Computed values

[r2SCAN+rVV10] MnCo2Al (Fm-3m), +2.4% biaxial strain in the (111) plane, other dimensions held: density of states within about 0.2 eV of the Fermi energy = 0.684 states/eV per atom, Fermi velocity averaged over the Fermi surface = 1.898 10⁵ m/s, spin polarization ratio near the Fermi energy = 8.26 %, maximum local spin moment = 3.001 Bohr magnetons, energy relative to the unstrained structure = 19.74 meV per atom, average in-plane stress (tensile positive) = 10.68 GPa
[HSE06 hybrid DFT] Nb3WMo4 (No. 123): compression modulus = 253 GPa
[HSE06 hybrid DFT] ordered Sc0.5Al0.5N (No. 123), under 6 GPa pressure: calculated band gap = 1.77 eV
[r2SCAN meta-GGA] LuScTe (No. 129): intrinsic resistivity at 300 K = 41.0 μΩ·cm
[HSE06 hybrid DFT] PtNiCuRu (No. 47): density of states within about 0.4 eV of the Fermi energy = 0.950 states/eV per atom, ω_max(Γ) of the simulation cell = 285.9 1/cm
[PET-OMat-S (machine-learned potential)] ordered In0.5Al0.5P (No. 122), -3% equibiaxial strain in (001) (remark: without LO-TO splitting): highest optical phonon frequency at Γ = 448 1/cm
[OFR2] Hf2Ta3Rh (No. 166): density of states within about 0.2 eV of the Fermi energy = 0.441 states/eV per atom
[r2SCAN-L] LiAg2Si (No. 225): volume per atom = 15.4 A^3/atom